DFT-r2SCAN run on Ag4TeSeS6 (No. 8) finished: formation energy per atom = -0.03 eV atom⁻¹
DFT-r2SCAN run on BaPtS6 (No. 148) finished: formation energy per atom = -0.79 eV atom⁻¹
r²SCAN+rVV10 run on K2PdH3 (No. 63) finished: formation energy per atom = -0.26 eV atom⁻¹
DFT-r2SCAN run on BaZnOTe (R3m) finished: formation energy per atom = -1.84 eV atom⁻¹
r²SCAN+D4 run on TiO(C2O4) (No. 44) finished: formation energy per atom = -1.86 eV atom⁻¹
DFT-PBEsol run on MgPtSi (No. 216) finished: formation energy per atom = -0.59 eV atom⁻¹
r²SCAN+U run on Na2LiCrF6 (No. 225) finished: formation energy per atom = -3.07 eV atom⁻¹
r²SCANh run on BaCa2Bi2 (No. 164) finished: formation energy per atom = -1.19 eV atom⁻¹